Computed values

We ran r2SCAN meta-GGA on Cs6Rb8Si4Te3F24 [R-3m] and found that its volume is 25.1 Å³ per atom.